Simulation summary

With rev-vdW-DF2, we obtain for CH2CF2* on Rh(100) (remark: this method missed its lab check on binding energies) a harmonic free energy of adsorption at 10 Pa (200 °C) of -0.16 eV, a harmonic free energy of adsorption at 10 Pa (300 °C) of 0.09 eV and a harmonic free energy of adsorption at 10 Pa (400 °C) of 0.34 eV.
With optB88-vdW//rev-vdW-DF2, we obtain for Si2H6* → 2 SiH3* on I-precovered, Si-terminated Mo3Si(110) (5.9 I nm⁻²) (1.35 nm² cell) (remark: the same calculation in rev-vdW-DF2 missed its lab check on clean surfaces' barriers; it may split as it lands; the layer rearranges into a higher form than its reference, and a lower one may exist) an activation barrier from the adsorbed reactant of 1.97 eV.
Calculations on the exchange reaction RuF5(g) + SiCl4(g) → RuClF4(g) + SiCl3F(g) with transition-state theory with Eckart tunneling on ωB97M-V//ωB97X-D3(BJ) (remark: not checked against measurements; overstated, as the saddle lies below the reactants) yield a log10 of the rate constant in cm³ molecule⁻¹ s⁻¹ (100 °C, high-pressure limit) of -10.8, a log10 of the rate constant in cm³ molecule⁻¹ s⁻¹ (200 °C, high-pressure limit) of -11.7, a log10 of the rate constant in cm³ molecule⁻¹ s⁻¹ (300 °C, high-pressure limit) of -12.2 and a log10 of the rate constant in cm³ molecule⁻¹ s⁻¹ (400 °C, high-pressure limit) of -12.6.
With optB88-vdW on rev-vdW-DF2 geometries, we obtain for an ordered monolayer of the sulfonic acid C6H6O3S (R-SO3H → RSO3* + ½ H2, R = phenyl) on bare (111)-oriented aluminum surface (4.84 molecules per nm², 2 per cell) (remark: not checked against measurements; a thicker slab binds a little more weakly) a reaction energy per molecule (from the uncoated surface and the gas, negative if favourable) of -2.54 eV.
Calculations on N-substituted o-Hf0.5Zr0.5O2 (Pca2₁, polar) with N on 3.12% of anion sites and compensating vacancies on 1.56% of O sites ((111) film at 0% biaxial strain, one quasi-random Hf16Zr16O61N2 cell, uniform polarization reversal through the tetragonal structure) with PBEsol (remark: the same calculation in r2SCAN+rVV10 missed its lab check; real films switch at far lower fields) yield an intrinsic coercive field from the path's steepest slope (forward) of 12.5 MV/cm and an intrinsic coercive field from the path's steepest slope (backward) of 9.3 MV/cm.
With r²SCAN+rVV10, we obtain for an isolated Al adatom on Cu(110) under 3% biaxial tensile strain (remark: this method missed its lab check on metal adatoms; one such structure, met by chance) an adsorption energy from the free atom, once it has entered or rearranged the surface of -4.421 eV.
With r²SCAN, we obtain for O-vacancy defect in an a-Ga-Zn-O film composition of Ga:Zn = 5:1 (atomic) (remark: a learned potential made the glass; not checked against measurements; the RPA puts such levels lower in energy) a standard deviation over samples of the transition level (+2/0, between each charge's most stable site) of 0.12 eV.
With r²SCAN+rVV10, we obtain for the band of the antisymmetric Zn-F stretch of F bonded to three Zn (mixed with the skeletal bend at Zn bonded to four F and O; skeletal bend at Zn bonded to two F and two O; 10 modes per cell) on fluorinated wurtzite ZnO(10-10), with 11.9 F per nm² (1.3 nm² cell) (remark: not checked against measurements; less sure, as it couples to atoms that were held) an infrared intensity (per cell, field normal to the surface) of 15 km/mol.
Calculations on a hafnium–silicon defect pair (Hf_Y–Si_Y) in cubic yttrium oxide (charge -1, C1 symmetry, local vibrational mode: the highest of 2 found about its light atoms, mainly a stretch of O-Si) with r²SCAN yield a share of the mode's kinetic energy (on an O 1.71 Å from the defect's Si) of 0.63, a share of the mode's kinetic energy (on the defect's Si) of 0.27 and an angle of the motion from a ⟨100⟩ direction (for the defect's Si) of 25 degrees.
With r²SCAN+rVV10, we obtain for a C atom (in CH3; bonded to 3 H, and to Ge of the surface) of reacted Pt(MeCp)Me3 (split into C8H13Pt (on Ge) and CH3 (on Ge)) on bare Ge(100) in the p(2×2) buckled-dimer reconstruction (coverage 0.78 per nm²) (remark: other products may be lower) a bond length C-H of 1.09 Å, a bond length C-Ge (to the surface) of 1.98 Å and a height above the adsorbate-free surface's top heavy atom of 1.4 Å.
With ωB97M-V/SMD//B3LYP-D4, we obtain for the aqueous cleavage of the Sc-O bond of ScF2(H2O)-OSc(OH)2(H2O) (a cluster model of Sc2O3) by H2O2 (keeping its O-O bond) (3 further explicit waters, etchant at 1 mol/L, an alternative to the lowest path found, a path on which the metal first binds the new group) (remark: this method missed its lab check; the metal has fewer neighbors than in many solids, so may react far more easily than its film; the metal may hold too few waters; ωB97M-V's barriers on metals are below measured ones; forms with a further bridge, which can be much lower, were left out) a Gibbs energy barrier at 25 °C (largest rise from the reactants or any minimum reached first) of 52.5 kJ/mol.
Calculations on Ir migration by the vacancy mechanism in TiN (Fm-3m) (on N's site, paired with a vacancy of N) with PBEsol on r²SCAN geometries (remark: not checked against measurements) yield a solute-vacancy binding energy (positive if they attract) of 0.05 eV.